1. In0.5Ga0.5P(110) clean surface, reaction Ga(CH3)3(g) → Ga(CH3)2* + CH3* (dissociative adsorption; Ga(CH3)2 goes to the P atom and CH3 to the Ga atom) at two bonded surface atoms (bare Ga and bare P), 1.36 nm² cell: rev-vdW-DF2//r2SCAN+rVV10 (remark: not checked against measurements; one random arrangement of the alloy) reaction energy from separated reactants to product -1.26 eV
2. H-terminated Ge(001)-(2×1) with a single As atom as the dimer partner of the first atom, reaction H* + H* → H2(g) (recombinative desorption) at neighbouring atoms of two dimers in one row (Ge-H and Ge-H), no H on As, 2.56 nm² cell: rev-vdW-DF2//r2SCAN+rVV10 (remark: r2SCAN+rVV10 missed its lab check on barriers) activation energy 1.32 eV, E_a,rev (from adsorbed products) 0.30 eV
3. zinc-blende ZnS [F-43m], Na on Zn's site next to interstitial H, charge 0, C3v symmetry, local vibrational mode: the 5th highest of 8, 2-fold degenerate, in a phonon gap: r2SCAN fractional contribution of the defect's sodium atom to the kinetic energy of the mode 0.29, proportion of the vibrational mode's kinetic energy carried by an S neighbour 2.53 Å away from the Na of the defect (greatest share of 3 such neighbours) 0.14, proportion of the vibrational mode's kinetic energy carried by an S neighbour 2.53 Å away from the Na of the defect (2nd greatest share of 3 such neighbours) 0.14, mode kinetic energy fraction on S at 2.53 Å from the defect Na atom (3rd highest value among 3 such neighbors) 0.14, fraction of the mode's kinetic energy on a Zn atom 2.81 Å from the defect's Na atom (largest fraction among 3 such atoms) 0.04, mode KE fraction on one Zn at 2.81 Å from defect Na (2nd highest of 3 values) 0.04
4. the reaction CH2C(O)CCO* + O* → CHC(O)CCO* + OH* on Ir(211): rev-vdW-DF2 (remark: not checked against measurements) reaction energy relative to isolated adsorbed species, without coadsorbate interactions 0.18 eV
5. reaction Ru(acac)3* + H* → Ru(acac)2* + Hacac* on Ru(0001), Hacac: acetylacetone (enol), acac: acetylacetonate: harmonic transition-state theory on RPBE//rev-vdW-DF2 (remark: only an estimate, as no saddle converged) log10 of the reverse rate constant in s⁻¹ at 300 °C, per site at unit coverages 5.8
6. vacant O site near the boundary between non-crystalline Al2O3 and non-crystalline In3GaZn2O8, 1.2 Å into the amorphous Al2O3 from interface 1, at a site bonded to 3 Al: r2SCAN (remark: one site in one model; one charge is only metastable; the same calculation in HSE06 missed its lab check) +1/0 CTL referenced to the VBM of amorphous In3GaZn2O8 2.13 eV
7. hexagonal GaN, Fe_Ga center, charge -1, spin 2, about Cs symmetry, nucleus: Ga with 4 N at 1.90 to 1.96 Å, 3.18 Å from the atom with the most spin, mean of 2 alike: PBEsol on HSE06 geometries (remark: not a gapped ground state in this method; the isotropic part lacks core polarization) isotropic hf interaction constant a of ⁶⁹Ga 6.58 MHz, b(⁶⁹Ga) (axial hf term, A∥ = a + 2b) 0.56 MHz
8. native oxide of molybdenum, modeled as amorphous MoO3 with 4.1 OH per nm², reaction O-H* + MoO2Br2 → O-MoOBr2(OH)*, 1.46 nm² cell, gas at 10 Pa: transition-state theory on optB88-vdW//r2SCAN+rVV10 (remark: r2SCAN+rVV10 missed its lab check on sticking probabilities; an upper limit; from a constrained structure, not a true saddle; one patch of a glass that a learned potential made; the product can fall back, so it assumes a further step that takes 1 s; with estimated vibrations) log10 of net reaction events per site per second at 150 °C, disregarding competing reactions -6.2, log10 of net reaction events per site per second at 250 °C, disregarding competing reactions -7.7, log10 of net reaction events per site per second at 350 °C, disregarding competing reactions -8.7, log10 of net reaction events per site per second at 450 °C, disregarding competing reactions -9.5
9. Zn-O bond cleavage in Zn(OH)(H2O)2-OIn(OH)2(H2O) (a cluster model for In, Ga, Zn or Sn oxides such as IGZO or ITO) by HF2⁻ in aqueous solution, 3 further explicit waters, etchant at 1 mol/L, an alternative to the lowest path found, a path on which the metal first binds the new group: LC-ωPBE-D3(BJ)/SMD//B3LYP-D4 (remark: this method missed its lab check; the metal has fewer neighbors than in many solids, so may react far more easily than its film; the metal may hold too few waters; ωB97M-V's barriers on metals are below measured ones; forms with a further bridge, which can be much lower, were left out) activation free energy at 25 °C (largest rise from the reactants or any earlier minimum) 44.3 kJ/mol
10. the aqueous cleavage of the Si-Si bond of Si(SiH3)F2-SiH3 (a cluster model of silicon) by HF2⁻, 3 further explicit waters, etchant at 1 mol/L, associative path: r2SCAN-D4/SMD//B3LYP-D4 (remark: this method missed its lab check; in ωB97M-V/SMD it lies below a neighboring minimum, so is no barrier from that side; the vibrations don't confirm a saddle) G(TS1) − G(separated reactants) for Si–F formation at 25 °C 17.0 kJ/mol
11. C [Fd-3m], Mg on C's site next to interstitial C, charge -2, atom: Mg with 11 C at 1.89 to 2.59 Å, part of the defect: HSE06 ΔSCF on r2SCAN geometries (remark: such values missed their lab check, which had only other elements; the frozen core may make Mg's shifts 10 to 20% too large) Mg 2p core-level shift with respect to Mg_C in the -2 charge state 2.24 eV
12. gas-phase reaction HiPr-amd → CH3CH(CH3)NC(CH3)NC(CH3)CH3 + H2, HiPr-amd: N,N'-diisopropylacetamidine: ωB97M-V//PBE0-D3(BJ) in PySCF (remark: not checked against measurements) Δ_rH(298 K) 104.8 kJ/mol
13. ferroelectric orthorhombic HfO2, H_i–H_i, in its lowest form at each charge: HSE06 (remark: the pair may not be bound; not checked against measurements) relaxation volume for q = +2, E_F at the VBM 4.0 Å^3, defect relaxation volume in charge state +2 at E_F = E_CBM 6.8 Å^3, dΔE_f/dε for (001) in-plane biaxial strain (positive in tension), q = +2, ε_F = 0 at the VBM -68 meV/%, dE^f/dε under [100] uniaxial tension, charge state +2, E_F = E_V -70 meV/%
14. 2×1 reconstruction of the clean Ge(001) surface, reaction H2O(g) → OH* + H* (dissociative adsorption) at the two atoms of one dimer (bare Ge and bare Ge), 2.56 nm² cell: RPBE//r2SCAN+rVV10 (remark: not checked against measurements) adsorption energy before reaction, E(adsorbed) − E(separated) -0.19 eV, reaction energy from separated reactants to product -0.62 eV
15. MoF6 adsorbed on Mo(111): detailed balance with unit sticking on optB88-vdW//rev-vdW-DF2 (remark: the same calculation in rev-vdW-DF2 missed its lab check on binding energies) common logarithm of the desorption rate coefficient k_des in s⁻¹ at 200 °C -22.8, common logarithm of the desorption rate coefficient k_des in s⁻¹ at 300 °C -16.4, common logarithm of the desorption rate coefficient k_des in s⁻¹ at 400 °C -12.0
16. solution-phase equilibrium [TiO(C2H2O4)(H2O)4]²⁺ ⇌ [Ti(C2O4)(OH)(H2O)3]⁺ + H⁺ + H2O (solvent: water), ligand, in any protonation state: oxalate: LC-ωPBE-D3(BJ)/SMD//B3LYP-D4 with no outer waters and a literature proton hydration energy (remark: the same calculation in ωB97M-V/SMD missed its lab check; the method's mean absolute error on like measurements is 4.1 log units) acid ionization constant (pK_a) at 25 °C -9.2